compound	space group	case	functional	remark	result	experiment
VNbO5	Cc	Cl_O (site 5 of 5), site fraction 1/20	DFT (PBEsol)	-	ΔE_sub 1.92 eV	-
wolframite-type zinc tungstate	-	-	DFT-LDA	-	computed minimum direct energy gap 2.803 eV	-
ordered WTe1.5S0.5	-	free-standing 2D crystal	DFT (PBEsol)	doubtful: the gap is so narrow that the bands may be crossed or inverted	computed band gap Eg 0.04 eV	-
Ni7Zr4Ge6	Im-3m	-	SevenNet-l3i5 (machine-learned potential)	-	Hill shear modulus 59.59 GPa; isotropic Young's modulus in the Voigt–Reuss–Hill (VRH) scheme 158.4 GPa; stiffness matrix element C11 234.3 GPa; stiffness matrix element C12 114.9 GPa; stiffness matrix element C44 59.50 GPa; maximum zone-centre phonon frequency ω_max of the modelled cell 259.6 cm^-1	-
B20 RuGe (001) surface	-	film thickness 4.8 Å	DFT (PBE)	-	E_vac − EF 4.63 eV	-
AlGaMgO4	R3m	(11-20) surface, 7.9 Å film	DFT (PBEsol)	-	surface energy σ 1.03 J/m^2	-
InAlP2	Cm	(010) surface, 6.0 Å film	PBE+D3(BJ)	-	ionization potential 5.63 eV	-
GaBiO3	C2/m	-	HSE06@PBE	-	computed minimum direct energy gap 2.802 eV	-
AuCuO	Cmme	-	DFT-LDA	doubtful	unit-cell edge length a 6.020 Å; b-axis length 6.843 Å	-
NbZrO4	P-4m2	v_Nb⁰, pure-element reservoirs, 24-atom supercell	AM05	doubtful: it includes the strain energy of another functional's geometry	ΔEf 3.28 eV	-
CoRuMo2	P4/mmm	Ru_Co⁰, pure-element reservoirs, 32-atom supercell	r2SCAN meta-GGA	-	ΔEf -0.27 eV	-
ordered Sn0.5Si0.5O2	Pmn2_1	-	DFT (PBEsol)	-	hole effective mass (harmonic mean over directions) 1.545 m0	-
MoTiN	I4_1md	-	DFT (PBEsol)	-	density of electronic states g(E) within roughly 0.2 eV on either side of the Fermi level 0.832 states/eV per atom	-
L10 PtPd (110) surface	-	film thickness 13.6 Å	rev-vdW-DF2	-	E_vac − EF 5.70 eV	-
Ga3AlN4	Cm	(010) surface, 6.4 Å film	HSE06@PBE	-	ionization potential 6.76 eV	-
ordered MgI1.25Br0.75	Cm	-	PET-OMAD-S+D3(BJ) (machine-learned potential)	-	E_form -1.54 eV per atom	-
MoWTa (100) surface	Fmm2	film thickness 4.8 Å	PET-OMat-S (machine-learned potential)	-	surface energy σ 3.25 J/m^2	-
ordered Sn0.5Ge0.5Te (010) surface	Cm	film thickness 6.4 Å	HSE06@PBE	-	ionization potential 4.93 eV	-
nickel gallium sulfide	-	v_S⁰ (4-fold site) in a sheet, simulation box of 28 atoms	r2SCAN meta-GGA	-	density of electronic states g(E) within roughly 0.4 eV on either side of the Fermi level 0.230 states/eV per atom; spin polarization near EF 10.29 %; cell spin magnetic moment 5.659 Bohr magnetons; largest atomic spin magnetic moment 1.293 Bohr magnetons	-
Al2InYO6	R3	-	DFT (PBEsol)	-	average volume per atom 10.9 Å3/atom	-
Hg2ZnTe3	C2	neutral O interstitial, 24-atom cell	r2SCAN meta-GGA	-	max. displacement of host atoms 0.397 Å	-
FeReAs	P-62m	P_As (3-fold site), site fraction 1/9	MACE-MPA-0 (machine-learned potential)	-	ΔE_sub -1.69 eV	-
monoclinic hafnia (010) surface	P2_1/c	film thickness 7.8 Å	DFT (PBE)	-	electron affinity (EA) 1.91 eV	HfO2 (phase not stated): electron affinity = 2.7 eV
Na3Cl2Br	P-6m2	(11-20) surface, 4.0 Å film	DFT (PBE)	-	ionization potential 6.99 eV	-